First-principles data

Within WC, RuNi₂Si (ruthenium nickel silicide) [Fm3̄m, no. 225] is found to have a near-Fermi-level density of states (DOS, window half-width ≈ 0.2 eV) of 1.197 states/eV per atom and an average v_F of 1.718 10⁵ m/s.
AuGaO₂ (gold gallium oxide) [P4/mmm, no. 123] (lattice parameters set to AuInO₂ values) was studied in PBE+D3(BJ), where its near-Fermi-level density of states (DOS, window half-width ≈ 0.2 eV) equals 0.432 states/eV per atom and its average v_F equals 2.578 10⁵ m/s.
ScCrInC (scandium chromium indium carbide) [P6̄m2, no. 187] (lattice parameters set to ScNbInC values) was studied in DFT (PBE), where its near-Fermi-level density of states (DOS, window half-width ≈ 0.2 eV) equals 0.692 states/eV per atom, its spin polarization ratio near the Fermi energy equals 14.33 % and its highest spin magnetic moment among all atomic sites equals 1.947 μ_B.
Within MS2, elemental antimony (Sb) [P6₃/mmc, no. 194] (remark: doubtful) is found to have a near-Fermi-level density of states (DOS, window half-width ≈ 0.2 eV) of 0.440 states/eV per atom.